Simulation summary

C4Ge2Si3Sn3 (No. 8) by PBEsol → heat of formation 0.5 eV per atom
AgBr2HMg (No. 10) by MACE-MPA-0 (machine-learned potential) → heat of formation -0.6 eV per atom
GeSb2SeTe3 (No. 44) by PET-MAD-S 1.6 (machine-learned potential) → heat of formation 0.0 eV per atom
Ba2TiPbO6 (P4/mmm) by SevenNet-0 (machine-learned potential) → heat of formation -2.4 eV per atom
Al3EuIn (No. 74) by PBE+U → heat of formation -0.2 eV per atom
PdNiTe2Se2 (P2/m) by PBEsol → heat of formation -0.3 eV per atom
rutile titanium(IV) oxide by rSCAN → heat of formation -3.3 eV per atom; vs expt.: formation enthalpy -218 kcal/mol, or -3.15 eV/atom (rutile)
NbO4Sb (No. 65) by PBE (remark: doubtful: it includes the strain energy of another functional's geometry) → heat of formation -1.9 eV per atom
BInN2 (No. 31) by MACE-MPA-0+D3(BJ) (machine-learned potential) → heat of formation -0.2 eV per atom
ScGa2AlO6 (R3) by LDA → heat of formation -2.9 eV per atom
CaCo2HoSi4 (No. 71) by PBE → heat of formation -0.6 eV per atom
CFeSe3 (No. 167) by revTPSS (remark: doubtful: it includes the strain energy of another functional's geometry) → heat of formation 0.3 eV per atom
WN (tungsten mononitride) (No. 186) by PBEsol → heat of formation -0.2 eV per atom; vs expt.: WN (phase not stated): formation enthalpy -24 kJ/mol
Mo2N6VZr3 (No. 156) by PBEsol → heat of formation -1.1 eV per atom
MnPSc (No. 109) by PBE → heat of formation -0.7 eV per atom
ordered Si2.5Ge0.5Sb4 (No. 6) by PET-OMAD-S (machine-learned potential) → heat of formation 0.4 eV per atom